When substitutional platinum on the palladium site (PtPd) (site 2 of 4) in MnFePd2Ni4 in Pm (Pt doping level: 25%) is calculated with GGA-PBEsol, the lattice constant a is 7.245 Å, the lattice constant b is 3.638 Å, the lattice constant c is 8.117 Å, the mean distance from the doped site to its 12 nearest neighbours is 2.597 Å and the change in volume per atom is 0.308 %. When Ta2V2CN3 in P3m1 is calculated with r²SCAN, the lattice constant a is 3.142 Å and the lattice constant c is 11.27 Å. We ran r²SCAN on La5As4S in I4/mmm and found that its lattice constant a is 4.344 Å, its lattice constant c is 30.69 Å, its density is 5.885 g/cm³, its mean distance to the nearest neighbour is 3.039 Å and its shortest distance between two atoms is 3.001 Å. When ZrPt6Cu in P4/mmm is calculated with r²SCAN, the lattice constant a is 3.968 Å, the lattice constant c is 7.815 Å, the density is 17.89 g/cm³, the mean distance to the nearest neighbour is 2.760 Å and the mean distance from Cu to its 12 nearest neighbours is 2.765 Å. We ran r²SCAN on IrRh3Cu3 in P63/m and found that its lattice constant a is 6.960 Å, its lattice constant c is 4.336 Å, its density is 12.62 g/cm³, its mean distance to the nearest neighbour is 2.569 Å and its shortest distance between two atoms is 2.518 Å. We ran r²SCAN on substitutional strontium on the potassium site (SrK) in ordered Rb1.5K0.5CuP in Pm (1 out of 6) and found that its lattice constant a is 6.068 Å, its lattice constant b is 5.851 Å, its lattice constant c is 6.675 Å, its mean distance from the doped site to its 15 nearest neighbours is 3.685 Å and its change in volume per atom is -0.926 %. When Si substituting for Al (site 1 of 4) in NiCu5Al4 in P3m1 (3.57% Si) is calculated with GGA-PBEsol, the lattice constant a is 2.655 Å, the lattice constant c is 21.13 Å, the mean distance from the doped site to its 12 nearest neighbours is 2.691 Å and the change in volume per atom is -0.250 %. When substitutional zinc on the aluminum site (ZnAl) (site 2 of 3) in La2Ir3CuAl4 in C222 (1 out of 12) is calculated with GGA-PBEsol, the lattice constant a is 5.920 Å, the lattice constant b is 5.931 Å, the lattice constant c is 10.50 Å, the mean distance from the doped site to its 4 nearest neighbours is 2.583 Å and the change in volume per atom is -0.197 %. We ran r²SCAN on substitutional nitrogen on the sulfur site (NS) in galena (PbS) (1 out of 16) and found that its lattice constant a is 5.943 Å, its mean distance from the doped site to its 6 nearest neighbours is 2.795 Å and its change in volume per atom is -1.555 %. When Pt9CuSn2 in P4/mmm is calculated with r²SCAN, the lattice constant a is 3.971 Å and the lattice constant c is 11.93 Å. When Si substituting for Sb in La2YSb2 in P4/mbm (1 in 16) is calculated with r²SCAN, the lattice constant a is 8.443 Å, the lattice constant c is 4.439 Å, the mean distance from the doped site to its 9 nearest neighbours is 3.269 Å and the change in volume per atom is -0.777 %. We ran r²SCAN on substitutional strontium on the tantalum site (SrTa) in Ba2LaTaO6 in R-3 (1 out of 4) and found that its lattice constant a is 6.210 Å, its lattice constant c is 15.02 Å, its mean distance from the doped site to its 6 nearest neighbours is 2.369 Å and its change in volume per atom is 3.239 %.